r2SCAN+rVV10 run on hydroxylated (0001) surface of wurtzite ZnO with 5.6 bridging OH groups per nm², In atom (in CH3In; bonded to C, and to 3 O of the surface) of the adsorbed product of the step O-H* + O-InMe2* → (O)2InMe* + CH4 (earlier: InMe3 binds at O-H and loses Me as CH4), coverage 0.92 per nm² (remark: the slab has an unscreened polarization field; the product may have lower forms) finished: bond length In-C = 2.15 Å, shortest bond length In-O (to the surface) = 2.07 Å, longest bond length In-O (to the surface) = 2.18 Å, height above the adsorbate-free surface's top heavy atom = 1.3 Å